an interstitial O2 molecule in amorphous In-Ga-Zn oxide (In:Ga:Zn = 5:1:6), charge -1, as a superoxide ion, with O bonded to Zn at 2.01 Å, and O bonded to In at 2.34 Å / r2SCAN (remark: a learned potential made the glass) / d_O–O 1.324 Å / highest harmonic wavenumber of the defect with the host atoms frozen 1175 cm⁻¹ / average net Bader charge on that O -0.42 e
the reaction acac* + NH3* → Hacac* + NH2* on Ir(211), Hacac: acetylacetone (enol), acac: acetylacetonate / optB88-vdW//rev-vdW-DF2 (remark: the same calculation in rev-vdW-DF2 missed its lab check; the barrier may be too low, as DFT didn't follow the whole path) / activation energy Ea (reference: reactants adsorbed separately) 1.01 eV
HBr* dissociation into Br* and H* on N-covered Mo(110) (8.0 N atoms nm⁻²), 1.12 nm² cell / RPBE//rev-vdW-DF2 (remark: the layer rearranges into a higher form than its reference, and a lower one may exist; the barrier may be far too high, as the top wasn't joined to the reactant; no saddle, as the path falls straight to the products) / peak energy of the proposed pathway relative to the adsorbed products at infinite separation 1.47 eV
HCHO adsorbed on Si-terminated Mo5Si3(110) / detailed balance with unit sticking on r2SCAN+rVV10//rev-vdW-DF2 (remark: the same calculation in rev-vdW-DF2 missed its lab check on binding energies) / log10(kd/s⁻¹) for desorption at 200 °C -3.7 / log10(kd/s⁻¹) for desorption at 300 °C 0.0 / log10(kd/s⁻¹) for desorption at 400 °C 2.6